DFT results

Task: estimate the rev-vdW-DF2 result for Ni(cyclo[CCHCHCHCH])(NO) adsorbed on Al-terminated NiAl(100) (remark: an adsorbate's ring lies on the surface, and has nearly left its metal; some starts fell apart, so it may be short-lived).
Answer: net Bader charge of the adsorbate -3.35 e, work function change upon adsorption at one adsorbate per 1.0 nm² 0.13 eV and largest harmonic frequency of the adsorbed species 3113 cm⁻¹

Task: estimate the r²SCAN+rVV10 result for SiMe3Cl adsorbed on bare β-Si3N4(10-10) (molecular adsorption, coverage 0.76 nm⁻²) (remark: at best metastable, as a reacted form is lower in r2SCAN+rVV10).
Answer: net Bader charge of the adsorbate 0.04 e and change in vacuum level on adsorption -1.41 eV